{"formula": "Au3AgSn3", "sg": "R-3", "xc": "PBEsol", "calculated band gap E_g [eV]": 0.00}
{"formula": "Co2Pd", "sg": "P-62m", "case": "(10-10) facet, 3.9 Å slab", "xc": "HSEsol", "calculated band gap E_g [eV]": 0.00}
{"formula": "RhPt2Cu2Ni3", "sg": "C2/m", "xc": "PBEsol", "calculated band gap E_g [eV]": 0.00}
{"formula": "Ti2MoP2", "sg": "P4/mbm", "xc": "MS2", "calculated band gap E_g [eV]": 0.00}
{"formula": "NbVC", "sg": "C2/m", "case": "(010) facet, 4.5 Å slab", "xc": "HSE06", "calculated band gap E_g [eV]": 0.00}
{"formula": "Ti5Rh4Pd", "sg": "P4/mmm", "case": "(101) facet, 11.5 Å slab", "xc": "LDA", "calculated band gap E_g [eV]": 0.00}
{"formula": "Cs3AuGe4", "sg": "Pmmn", "case": "(001) facet, 12.2 Å slab", "xc": "r2SCAN+D3(BJ)-ATM", "calculated band gap E_g [eV]": 0.65}
{"formula": "Zr6AlCrO2", "sg": "Amm2", "xc": "LDA", "calculated band gap E_g [eV]": 0.00}
{"formula": "TiNb4Mo5", "sg": "P4/mmm", "case": "(110) surface, 6.8 Å film", "xc": "HSEsol", "calculated band gap E_g [eV]": 0.00}
{"formula": "Sr2Cu2CoO2Se2", "sg": "I4/mmm", "case": "(100) facet, 5.8 Å slab", "xc": "HSE06", "remark": "doubtful: the run may have ended in a false, metastable or unconverged electronic or spin state", "calculated band gap E_g [eV]": 0.67}
{"formula": "Ba7SrIr2S12", "sg": "R32", "xc": "HSE06", "calculated band gap E_g [eV]": 0.00}
{"formula": "Cs2BaCdHgS4", "sg": "Cm", "xc": "SCAN0", "calculated band gap E_g [eV]": 3.23}
{"formula": "HfPd2Cu", "case": "(100) film, about 8 Å thick ({110} on the underlying tetragonal axes)", "xc": "HSE06", "calculated band gap E_g [eV]": 0.00}
{"formula": "ScBiTe", "sg": "P4/nmm", "xc": "HSE12s", "calculated band gap E_g [eV]": 0.00}
{"formula": "RhNi4Cu4", "sg": "I4/mmm", "case": "(001) facet, 3.5 Å slab", "xc": "HSE06", "calculated band gap E_g [eV]": 0.00}
{"formula": "Y4SbP2Bi", "sg": "P4/mmm", "xc": "r2SCAN", "calculated band gap E_g [eV]": 0.00}